| compound | space group | system | theory | remark | result |
|---|---|---|---|---|---|
| Sb4(P2Se6)3 | #14 | antimony monovacancy (VSb), reduced coordinates (0.39, 0.21, 0.64), position 4e | r2SCAN+rVV10 with HSE06 band edges | further charges may be stable | trap level E_t − E_v (2+/1+) 0.23 eV; trap depth E_c − E_t (2+/1+) 1.84 eV; trap level E_t − E_v (1+/1−) 0.67 eV; trap depth E_c − E_t (1+/1−) 1.40 eV; trap level E_t − E_v (1−/3−) 0.90 eV; trap depth E_c − E_t (1−/3−) 1.17 eV |
| Sr2CaP2 | Ibam | self-trapped hole | r2SCAN+rVV10 | no self-trapped carrier was found | polaron binding energy 0.00 eV |
| SrSmCuS3 (strontium samarium copper sulfide) | #62 | (001)-oriented surface, terminated by a half-occupied layer of Sr, with S beneath | r²SCAN | 4f levels left out | half the trace of the surface stress tensor (tensile positive) -0.4 N/m |
| indium tellurate (In2TeO6) | #150 | chromium replacing indium (CrIn), Wyck. 3f, x/a = 0.71, y/b = 0, z/c = 0.5 | r2SCAN with HSE06 band edges | further charges may be stable | emission bandwidth at 300 K for hole capture by a center of charge 0 0.55 eV |
| chalcopyrite CuBSe2 | - | selenium interstitial (Se_i) | r2SCAN with HSE06 band edges | - | number of unpaired electrons in the +1 charge state 1; number of unpaired electrons in the 0 charge state 0.00; number of unpaired electrons in the -2 charge state 0.00 |
| Nb2Ir2GaSb (niobium iridium gallium antimonide) | #122 | iridium monovacancy (VIr) | r2SCAN with HSE06 band edges | - | trap level E_t − E_v (1+/0) 0.97 eV; donor ionization energy (1+/0) 0.01 eV |
| EuPtAs | I41md | (112) surface, ending in Pt over Eu | r²SCAN | - | work function Φ 3.79 eV |
| gamma-silicon nitride | - | neutral silicon monovacancy (VSi), Wyckoff position 16d at (0.5, 0.5, 0.5), in the Si-rich limit | r²SCAN | - | unrelaxed defect formation energy 10.88 eV; total magnetic moment change ΔM 0.0 μB |